Simulation summary

compound & space group & case & theory & average volume per atom [A^3/atom] \\
\hline
BaHfP$_{2}$ & #12 & - & optPBE-vdW & 24.8 \\
delafossite PdCoO$_{2}$ & - & under biaxial strain of +2.4% in the (0001) plane & r2SCAN+SOC & 10.6 \\
CaBiO2Cl & Cmcm & - & PET-MAD-S 1.6 (machine-learned potential) & 18.7 \\
CdSc$_{3}$N & #221 & - & r2SCAN+rVV10 & 17.6 \\
Ba2SrCa7Cd2 & I4mm & - & HSEsol+SOC & 41.3 \\
CsHSe & #11 & - & PET-OMAD-S (machine-learned potential) & 32.3 \\
SrCuH$_{3}$ & #36 & pressurized to 2.5 GPa & DFT (r2SCAN) & 11.7 \\
CdHg2In3Sb3O3 & Cm & - & DFT (r2SCAN) & 30.4 \\
Ag$_{3}$TiF$_{7}$ & #160 & +1% [11$\bar{2}$0] uniaxial strain & r2SCAN+rVV10 & 13.0 \\
Hf$_{3}$MoW$_{2}$N$_{6}$ & #155 & - & BEEF-vdW & 12.8 \\
InAsS & #11 & +0.8% [100] uniaxial strain & BEEF-vdW & 24.6 \\
HgSnBiSb & #24 & - & hybrid DFT (HSE06) & 36.4 \\